Calculated properties

SevenNet-0 (machine-learned potential) predicts that monoclinic Cu2SiTe3 in Cm, No. 8 has a highest zone-centre vibration of the computed cell of 330.8 cm⁻¹.

r2SCAN+D3(BJ) predicts that monoclinic CaOBr in C2/m, No. 12 has a highest zone-centre vibration of the computed cell of 880.8 cm⁻¹.

r2SCAN gives rock-salt yttrium arsenide a highest zone-centre vibration of the computed cell of 195.8 cm⁻¹.

PET-OMat-S (machine-learned potential) predicts that MgNiO2 in Pmmm (-4.5% uniaxial strain along [001]) has a highest zone-centre vibration of the computed cell of 603.3 cm⁻¹, an energy relative to the unstrained cell of 17.41 meV/atom and a uniaxial stress, positive in tension of -14.29 GPa.

r2SCAN gives BaCaN12 in Pm a highest zone-centre vibration of the computed cell of 2225 cm⁻¹.

PET-OMat-S (machine-learned potential) predicts that monoclinic ZrTiN2 in C2/m, No. 12 has a highest zone-centre vibration of the computed cell of 527.2 cm⁻¹.

r2SCAN gives monoclinic Zr2AsPTeSe in Cm, No. 8 a highest zone-centre vibration of the computed cell of 313.3 cm⁻¹ and an energy of mixing from Zr2As2TeSe and Zr2P2TeSe in the Imm2 structure of 0.580 meV/atom.

HSE06 gives tetragonal KNaLiAsS4 in I-4, No. 82 a highest zone-centre vibration of the computed cell of 421.2 cm⁻¹ and an energy of mixing from KNa2AsS4 and KLi2AsS4 in the I-42m structure of -8.555 meV/atom.

rVV10 predicts that rhombohedral Sc2CCl2 in R-3m, No. 166 (remark: doubtful: it relaxed to a cell whose proportions differ from the given one's by over 8%) has a highest zone-centre vibration of the computed cell of 577.2 cm⁻¹.

PET-OMAD-S+D3(BJ) (machine-learned potential) gives monoclinic La2LuScO6 in P21/c, No. 14 a highest zone-centre vibration of the computed cell of 599.4 cm⁻¹ and an energy of mixing from LaLuO3 and LaScO3 in the Pnma structure of -2.056 meV/atom.

HSE06 gives monoclinic SnSi2Ge4C in Pm, No. 6 a highest zone-centre vibration of the computed cell of 644.4 cm⁻¹ and an energy of mixing from SnSi6C and SnGe6C in the Pm structure of 29.01 meV/atom.

PBEsol gives rhombohedral Y2CO in R-3m, No. 166 a highest zone-centre vibration of the computed cell of 562.5 cm⁻¹.

r2SCAN predicts that tetragonal LaYO2F2 in P4mm, No. 99 has a highest zone-centre vibration of the computed cell of 580.5 cm⁻¹.

LDA gives monoclinic InGaAlPTe3 in Cm, No. 8 (remark: doubtful: differences from other cells or methods may come from unequal k-meshes, smearings or other settings) a highest zone-centre vibration of the computed cell of 386.2 cm⁻¹.

PET-OMat-S (machine-learned potential) gives monoclinic YFeSi2 in C2/m, No. 12 a highest zone-centre vibration of the computed cell of 382.8 cm⁻¹.

PET-OMat-S (machine-learned potential) gives tetragonal Hf5Ta3V4 in I4mm, No. 107 a highest zone-centre vibration of the computed cell of 252.6 cm⁻¹ and an energy of mixing from Ta2V and Hf2V in the P4/nmm structure of 57.05 meV/atom.